InGaZnO4 in a low-density amorphous state at 5.24 g/cm³, O atom (bonded to 1 In, 2 Ga and 1 Zn; 2.82 Å from the defect) at interstitial H (charge +1; as a hydroxyl; nearest metals Ga at 2.5 Å, Ga at 2.6 Å, Zn at 2.6 Å, In at 2.7 Å and Ga at 2.9 Å)
functional: LAK on r²SCAN geometries
remark: such values missed their lab check; a learned potential made the glass
¹⁷O NMR quadrupolar coupling parameter C_Q: -2.47 MHz